According to PET-MAD-S 1.6 (machine-learned potential), In3Al5P6Sb2 (R3m) has a polycrystalline shear modulus in the Voigt-Reuss-Hill approximation of 33.76 GPa, a Hill-averaged Young's modulus of 86.64 GPa, a c11 of 113.8 GPa, a c12 of 43.60 GPa, a c13 of 37.44 GPa and a c33 of 135.2 GPa.

At the PET-MAD-S 1.6 (machine-learned potential) level, BaSrCl4 (P4/nmm) (2 + 2 superlattice) shows a polycrystalline shear modulus in the Voigt-Reuss-Hill approximation of 13.24 GPa, a Hill-averaged Young's modulus of 35.30 GPa, a Hill-averaged Poisson ratio of 0.333, a longitudinal wave velocity of the polycrystalline aggregate of 3.995 km/s, a polycrystalline transverse sound velocity of 2.000 km/s and a Debye temperature from elastic constants of 213.4 K.

At the GGA-PBEsol level, CdHg3S2Te2 (R3m) shows a polycrystalline shear modulus in the Voigt-Reuss-Hill approximation of 13.89 GPa, a Hill-averaged Young's modulus of 37.98 GPa, a c11 of 69.97 GPa, a c12 of 37.01 GPa, a c13 of 33.53 GPa and a c33 of 79.80 GPa.

At the HSE06 hybrid DFT level, Ni3Zn3Si (R-3m) shows a polycrystalline shear modulus in the Voigt-Reuss-Hill approximation of 44.30 GPa, a Hill-averaged Young's modulus of 120.5 GPa, a c11 of 241.1 GPa, a c12 of 115.2 GPa, a c13 of 89.67 GPa and a c33 of 220.5 GPa.

According to GFN1-xTB (tight binding), Ga4AlBP6 (P3m1) has a polycrystalline shear modulus in the Voigt-Reuss-Hill approximation of 38.71 GPa, a Hill-averaged Young's modulus of 99.62 GPa, a c11 of 128.4 GPa, a c12 of 58.00 GPa, a c13 of 42.13 GPa and a c33 of 160.3 GPa.

At the Stillinger-Weber (force field) level, Zn5S4Se (Imm2) shows a polycrystalline shear modulus in the Voigt-Reuss-Hill approximation of 28.04 GPa, a Hill-averaged Young's modulus of 75.46 GPa, a Hill-averaged Poisson ratio of 0.345, a longitudinal wave velocity of the polycrystalline aggregate of 5.243 km/s, a polycrystalline transverse sound velocity of 2.547 km/s and a Debye temperature from elastic constants of 311.2 K.

According to PET-MAD-S 1.6 (machine-learned potential), Pd3Ru3Si4Ta2 (I4/mmm) has a polycrystalline shear modulus in the Voigt-Reuss-Hill approximation of 71.58 GPa, a Hill-averaged Young's modulus of 194.2 GPa, a highest zone-center phonon frequency of the computed cell of 371.8 cm-1, a mixing energy relative to TaRu3Si2 and TaPd3Si2 in the P4/mmm structure of 51.69 meV per atom, a Hill-averaged Poisson ratio of 0.356 and a longitudinal wave velocity of the polycrystalline aggregate of 5.419 km/s.

At the SevenNet-l3i5 (machine-learned potential) level, AgGeV (P4/nmm) shows a polycrystalline shear modulus in the Voigt-Reuss-Hill approximation of 19.80 GPa, a Hill-averaged Young's modulus of 56.12 GPa, a c11 of 123.5 GPa, a c12 of 112.5 GPa, a c13 of 85.27 GPa and a c33 of 219.2 GPa.

According to PET-OMat-S+D3(BJ) (machine-learned potential), CdGeS4Zn (I-4) has a polycrystalline shear modulus in the Voigt-Reuss-Hill approximation of 24.10 GPa, a Hill-averaged Young's modulus of 60.92 GPa, a c11 of 64.12 GPa, a c12 of 35.48 GPa, a c13 of 32.94 GPa and a c33 of 57.10 GPa.

According to GGA-PBEsol, Si5Sn (C2/m) has a polycrystalline shear modulus in the Voigt-Reuss-Hill approximation of 51.12 GPa, a Hill-averaged Young's modulus of 126.8 GPa, a Hill-averaged Poisson ratio of 0.240, a calculated Vickers hardness (empirical relation) of 7.719 GPa and a longitudinal wave velocity of the polycrystalline aggregate of 6.791 km/s.

According to GGA-PBEsol, In4LaSc (P6/mmm) has a polycrystalline shear modulus in the Voigt-Reuss-Hill approximation of 33.60 GPa, a Hill-averaged Young's modulus of 85.70 GPa, a c11 of 101.2 GPa, a c12 of 55.29 GPa, a c13 of 41.04 GPa and a c33 of 96.75 GPa.

According to PET-OMat-S (machine-learned potential), BaAu5Zn (I-4m2) has a polycrystalline shear modulus in the Voigt-Reuss-Hill approximation of 16.71 GPa, a Hill-averaged Young's modulus of 47.07 GPa, a c11 of 101.5 GPa, a c12 of 90.33 GPa, a c13 of 59.85 GPa and a c33 of 147.4 GPa.